| Crystal | Symmetry | Method | Result | observed |
|---|---|---|---|---|
| parawollastonite (calcium metasilicate) | P2₁/c | DFT (r2SCAN) | crystallographic density Dx 2.91 g/cm3; E_compound − E_competing phases -28 meV/atom; cohesive energy Ec 6.33 eV/atom | density 2.92 g/cm³ (wollastonite-2M, calculated from X-ray cell) |
| thallium copper fluoride TlCuF₆ | R3̄ | r2SCAN+U | crystallographic density Dx 6.16 g/cm3; E_compound − E_competing phases 11 meV/atom | - |
| scandium ruthenium phosphide ScRu₆P₄ | P6̄m2 | DFT (r2SCAN) | crystallographic density Dx 8.59 g/cm3; E_compound − E_competing phases -4 meV/atom; cohesive energy Ec 5.82 eV/atom; electronic density of states at the Fermi level N(EF) 0.38 per eV per atom | - |
| Pt-Ga compound Pt₅Ga₃ | Cmmm | DFT (r2SCAN) | crystallographic density Dx 16.53 g/cm3; E_compound − E_competing phases 24 meV/atom; cohesive energy Ec 5.18 eV/atom; electronic density of states at the Fermi level N(EF) 0.31 per eV per atom | - |
| Cd3TeO6 | P21/c | DFT (r2SCAN) | crystallographic density Dx 7.42 g/cm3; E_compound − E_competing phases 10 meV/atom; cohesive energy Ec 3.56 eV/atom | - |
| strontium ruthenium oxide Sr₃Ru₂O₉ | P1̄ | DFT (r2SCAN) | crystallographic density Dx 5.04 g/cm3; E_compound − E_competing phases 15 meV/atom; cohesive energy Ec 5.12 eV/atom | - |
| L21 TbCu₂In | - | r2SCAN+rVV10 | crystallographic density Dx 9.43 g/cm3; E_compound − E_competing phases 28 meV/atom; electronic density of states at the Fermi level N(EF) 0.32 per eV per atom | - |
| sodium uranium oxide Na₅UO₅ | C2/m | DFT (r2SCAN) | crystallographic density Dx 4.52 g/cm3; E_compound − E_competing phases 27 meV/atom; cohesive energy Ec 4.59 eV/atom | - |
| Sc11Ru4 | Fm-3m | DFT (r2SCAN) | crystallographic density Dx 5.03 g/cm3; E_compound − E_competing phases -6 meV/atom; cohesive energy Ec 5.04 eV/atom; electronic density of states at the Fermi level N(EF) 0.45 per eV per atom | - |
| YbTe | Fm-3m | DFT (r2SCAN) | crystallographic density Dx 8.08 g/cm3; E_compound − E_competing phases -217 meV/atom; cohesive energy Ec 3.97 eV/atom; electronic density of states at the Fermi level N(EF) 0.38 per eV per atom | - |
| calcium bismuth oxide CaBi₂O₆ | P3̄1m | DFT (r2SCAN) | crystallographic density Dx 6.94 g/cm3; E_compound − E_competing phases 28 meV/atom; cohesive energy Ec 4.11 eV/atom | - |
| scandium germanide Sc₅Ge₃ | P6₃/mcm | DFT (r2SCAN) | crystallographic density Dx 4.57 g/cm3; E_compound − E_competing phases -107 meV/atom; cohesive energy Ec 4.89 eV/atom; electronic density of states at the Fermi level N(EF) 0.55 per eV per atom | - |
| NaLiGa2Si4O12 | C2 | DFT (r2SCAN) | crystallographic density Dx 3.81 g/cm3; E_compound − E_competing phases 10 meV/atom; cohesive energy Ec 5.75 eV/atom | - |
| silver magnesium gallium selenide AgMgGaSe₃ | Cm | r2SCAN+rVV10 | crystallographic density Dx 4.84 g/cm3; E_compound − E_competing phases 37 meV/atom; cohesive energy Ec 3.48 eV/atom | - |
| magnesium zirconate | R3̄ | r2SCAN+rVV10 | crystallographic density Dx 4.72 g/cm3; E_compound − E_competing phases 79 meV/atom; cohesive energy Ec 6.68 eV/atom | - |
| delta′-niobium nitride | - | DFT (r2SCAN) | crystallographic density Dx 8.33 g/cm3; E_compound − E_competing phases 27 meV/atom; cohesive energy Ec 6.92 eV/atom; electronic density of states at the Fermi level N(EF) 0.17 per eV per atom | NbN (phase not stated): cohesive energy 7.51 eV per atom; NbN (δ, cubic, B1 (rock-salt), Fm-3m): density 8.47 g/cm³ (calculated from X-ray lattice constants) |
| LiSnP | R-3m | r2SCAN+rVV10 | crystallographic density Dx 4.25 g/cm3; E_compound − E_competing phases 10 meV/atom; cohesive energy Ec 3.28 eV/atom; electronic density of states at the Fermi level N(EF) 0.06 per eV per atom | - |
| magnesium beryllium telluride MgBe₂Te₃ | Cc | DFT (r2SCAN) | crystallographic density Dx 4.52 g/cm3; E_compound − E_competing phases 45 meV/atom; cohesive energy Ec 3.31 eV/atom | - |
| magnesium nickel bromide MgNiBr₄ | R3̄m | r2SCAN+rVV10 | crystallographic density Dx 4.49 g/cm3; E_compound − E_competing phases 9 meV/atom; cohesive energy Ec 3.29 eV/atom | - |
| cesium tetrabromogallate | Pnma | DFT (r2SCAN) | crystallographic density Dx 3.71 g/cm3; E_compound − E_competing phases -124 meV/atom; cohesive energy Ec 2.90 eV/atom | - |
| Bi₄Te₅Se | C2/m | r2SCAN+rVV10 | crystallographic density Dx 7.37 g/cm3; E_compound − E_competing phases 99 meV/atom; cohesive energy Ec 2.75 eV/atom; electronic density of states at the Fermi level N(EF) 0.04 per eV per atom | - |
| HfNF | P2₁/c | DFT (r2SCAN) | crystallographic density Dx 9.45 g/cm3; E_compound − E_competing phases -56 meV/atom; cohesive energy Ec 6.86 eV/atom | - |
| Tb-Co-Tl compound Tb₂Co₂Tl | Cmmm | DFT (r2SCAN) | crystallographic density Dx 10.03 g/cm3; E_compound − E_competing phases 13 meV/atom; electronic density of states at the Fermi level N(EF) 0.57 per eV per atom | - |
| cobalt palladium fluoride CoPd₂F₉ | P321 | DFT (r2SCAN) | crystallographic density Dx 4.61 g/cm3; E_compound − E_competing phases 60 meV/atom; cohesive energy Ec 3.38 eV/atom; electronic density of states at the Fermi level N(EF) 0.16 per eV per atom | - |
| magnesium cadmium tungsten oxide Mg₂CdWO₆ | R3 | DFT (r2SCAN) | crystallographic density Dx 6.45 g/cm3; E_compound − E_competing phases 27 meV/atom; cohesive energy Ec 5.36 eV/atom | - |
| palladium silver telluride Pd₆Ag₃Te | C2/m | DFT (r2SCAN) | crystallographic density Dx 11.16 g/cm3; E_compound − E_competing phases 13 meV/atom; cohesive energy Ec 3.69 eV/atom; electronic density of states at the Fermi level N(EF) 0.40 per eV per atom | - |
| palladium copper antimonide Pd₈CuSb₂ | Immm | DFT (r2SCAN) | crystallographic density Dx 10.86 g/cm3; E_compound − E_competing phases 15 meV/atom; cohesive energy Ec 4.12 eV/atom; electronic density of states at the Fermi level N(EF) 0.31 per eV per atom | - |
| lead cadmium selenide Pb₃CdSe₄ | Pm3̄m | r2SCAN+rVV10 | crystallographic density Dx 7.95 g/cm3; cohesive energy Ec 3.30 eV/atom; electronic density of states at the Fermi level N(EF) 0.071 per eV per atom | - |
| copper magnesium oxide CuMg₇O₈ | P4/mmm | r2SCAN+U | crystallographic density Dx 4.03 g/cm3; E_compound − E_competing phases 25 meV/atom | - |
| fresnoite-type Ba₂VSi₂O₈ | - | r2SCAN+U | crystallographic density Dx 4.47 g/cm3; E_compound − E_competing phases -11 meV/atom | - |
| La(CN2)F | Cmcm | rev-vdW-DF2 | crystallographic density Dx 4.99 g/cm3; E_compound − E_competing phases -25 meV/atom | - |
| Ag₂CdSiSe₄ | I4̄ | r2SCAN+rVV10 | crystallographic density Dx 5.51 g/cm3; E_compound − E_competing phases 18 meV/atom; cohesive energy Ec 3.33 eV/atom | - |